{"formula": "InHf3N2", "sg": "P63/mmc", "case": "dilute C solute", "xc": "r2SCAN", "solution energy of C on the N site [eV]": -2.09, "N-site substitutional solution enthalpy of C at solute saturation [eV]": 0.11, "ΔV per C-for-N substitution [Å3]": 2.6}
{"formula": "rhombohedral Hf5Ga2N3", "sg": "R-3m", "case": "C in dilute solid solution", "xc": "r2SCAN", "solution energy of C on the N site [eV]": -1.95, "N-site substitutional solution enthalpy of C at solute saturation [eV]": -0.14, "ΔV per C-for-N substitution [Å3]": 2.4}